Compound & Space group & Method & ΔH_f [eV atom⁻¹] \\
\hline
Ca-Ag-Sn compound CaAg2Sn & P4/mmm, no. 123 & PET-OMat-S (machine-learned potential) & -0.26 \\